1. isolated Mo adatom on the clean (001) surface of tetragonal β-Mo$_2$N-type W$_2$N: rev-vdW-DF2 (remark: the surface is metastable, as it has a lower form) shortest distance to an W atom at the transition state of the lowest-barrier hop 2.34 Å, height h at the TS of the most favorable hop, above the top atom of the clean surface 1.55 Å, Bader charge at the saddle point of the lowest-barrier hop 0.12 e, adatom spin moment magnitude (Hirshfeld) at the lowest-barrier hopping saddle point 0.00 μ_B
2. single Cu adatom on W(110) with Mg in a quarter of its top layer: r2SCAN+rVV10 (remark: the added element's arrangement is assumed) closest W separation at the energetically most favourable adsorption site 2.55 Å, h$_{ad}$ at the global-minimum site (zero at the clean surface's outermost atom) 1.09 Å, net Bader charge at the lowest-energy adsorption site -0.49 e, abs(m$_s$) of the adatom from Hirshfeld partitioning, lowest-energy adsorption site 0.00 μ_B